Q: What does SevenNet-l3i5 (machine-learned potential) give for InBN₂ (C2/m) (remark: doubtful: it includes the strain energy of another functional's geometry)?
A: The energy of formation is -0.04 eV per atom.

Q: What does PBEsol give for a sheet of WMoTe4 (+1.6% biaxial strain in its plane)?
A: The electron affinity is 3.86 eV.

Q: What does PBE give for Th2S3-type Ti₂O₃ ((001)-plane biaxial strain: +2%)?
A: The longest distance from O to its first shell of neighbours is 2.223 Å and the strain normal to the (001) plane is -1.476 %.

Q: What does PBEsol give for Li5F3Cl2 (R-3m)?
A: The mean electron mass is 0.72 electron masses.

Task: estimate the PBE result for BiPb₂ (P6/mmm).
Answer: density 10.84 g/cm³, mean distance to the nearest neighbour 3.326 Å, lattice constant a 5.659 Å, lattice constant c 3.442 Å and mean distance from the Pb site to its 11 nearest neighbours 3.531 Å

Task: estimate the PBE+D3(BJ) result for ZnPbTe₂ (P-6m2) (at 2 GPa).
Answer: calculated band gap 0.00 eV

Task: estimate the rev-vdW-DF2 result for ordered NiGe₀.₅Si₀.₅ (P2₁) (remark: doubtful: it includes the strain energy of another functional's geometry).
Answer: energy of formation -0.27 eV per atom

Q: What does PBE give for B2 YZn (Pm-3m) (+2% biaxial strain in the (111) plane)?
A: The lowest optical phonon at the zone centre (negative if imaginary) is 136.6 cm⁻¹.